Computed values

At the PBE level, ScTaO4 in I-4m2 (remark: without LO-TO splitting) shows a highest zone-center phonon frequency of 666 cm-1.

At the PBE+D3(BJ) level, ordered W0.5Mo0.5STe in P-6m2 (remark: doubtful) shows a shear modulus (Hill average) of 38.30 GPa, a Young's modulus (Hill average) of 94.14 GPa, an elastic constant C11 of 161.3 GPa, an elastic constant C12 of 68.57 GPa, an elastic constant C13 of 13.88 GPa and an elastic constant C33 of 71.63 GPa.

At the r2SCAN level, a 2D form of MoSSe (under an in-plane biaxial strain of +3%) shows an energy relative to the unstrained cell of 25.12 meV/atom and a mean in-plane stress, positive in tension of 4.282 N/m.

According to PBE, Hg3Pd7Ba2O14 in C2/m (uniaxial strain ∥ [001]: +2.4%, transverse dimensions constant) has a density of states within about 0.4 eV of the Fermi level of 0.197 states/eV per atom, an energy relative to the unstrained cell of 5.492 meV/atom and a uniaxial stress, positive in tension of 4.869 GPa.

According to PBE, ordered CsI0.5Br0.5 in Fm-3m has a mean electronic relative permittivity of 3.261, a long-wavelength refractive index (mean over directions) of 1.806 and a birefringence (extraordinary less ordinary index) of 0.000.

At the HSE06@PBE level, ordered Mg0.5Zn0.5S0.5Se0.5 in P3m1 (at a pressure of 1.5 GPa) shows a theoretical band gap of 3.0 eV.

At the GLLB-SC level, a sheet of Ga4Se3S shows a theoretical smallest direct gap of 3.425 eV.

According to MACE-MPA-0 (machine-learned potential), PbRu2HfO6 in P4/mmm (remark: without LO-TO splitting) has a highest zone-center phonon frequency of 767 cm-1.